Ga3AlP2As2 (space group #8), -0.75% uniaxial deformation along [001]; PBE (remark: without LO-TO splitting); top zone-centre optical mode 415 cm⁻¹
MgCdGa4O8 (space group #216), +2% (001) biaxial strain; PBE (remark: without LO-TO splitting); top zone-centre optical mode 694 cm⁻¹
HfPtSi (space group F-43m); PET-OMat-S (machine-learned potential) (remark: without LO-TO splitting); top zone-centre optical mode 258 cm⁻¹
Na2MgZnAs2 (space group #115), +1% (001) biaxial strain; LDA (remark: without LO-TO splitting); top zone-centre optical mode 317 cm⁻¹
ZnPtO3 (space group #63); SevenNet-l3i5 (machine-learned potential) (remark: without LO-TO splitting); top zone-centre optical mode 656 cm⁻¹
thallium lead iodide (space group #221); MACE-MPA-0+D3(BJ) (machine-learned potential) (remark: without LO-TO splitting); top zone-centre optical mode 99 cm⁻¹
KAgPdBr4 (space group #47); PET-OMAD-S (machine-learned potential) (remark: without LO-TO splitting); top zone-centre optical mode 263 cm⁻¹
AuBiF4 (space group #65); PET-MAD-S 1.6+D3(BJ) (machine-learned potential) (remark: without LO-TO splitting); top zone-centre optical mode 431 cm⁻¹
PdAg3 (space group #139), uniaxial strain ∥ [001]: +3%, transverse dimensions constant; EAM (force field) (remark: without LO-TO splitting); top zone-centre optical mode 171 cm⁻¹
Ni5CuBi2 (space group #38); MACE-MPA-0 (machine-learned potential) (remark: without LO-TO splitting); top zone-centre optical mode 213 cm⁻¹
AgCuHgI4 (space group #16), (100) biaxial strain, ε∥ = +2.4%, ε⊥ = 0; SevenNet-l3i5 (machine-learned potential) (remark: without LO-TO splitting); top zone-centre optical mode 128 cm⁻¹
SbInSe2Te, 2D form; PBEsol (remark: without LO-TO splitting); top zone-centre optical mode 193 cm⁻¹